DFT results

- (001)-oriented CrTeI surface [Pmmn]: r²SCAN+rVV10 surface energy 0.13 J/m2